First-principles data

gaseous ZnEt2(NMe3) was studied in PBE0-D3(BJ), where its Zn-C internuclear separation (center-ligand) equals 1.964 Å, its Zn-N internuclear separation (center-ligand) equals 2.379 Å, its intrinsic atomic orbital partial charge on the central zinc equals 1.20 e and its Q_Bader of the central Zn equals 0.84 e.
Within ωB97X-D3(BJ), gaseous ZnEt(NEtMe)⁺ (doublet, cation of: ethyl(ethylmethylamido)zinc) is found to have a zinc–carbon distance (centre to ligand) of 1.928 Å, a d(Zn–N) of 1.961 Å and a bond angle ∠(C–Zn–N) of 179 °.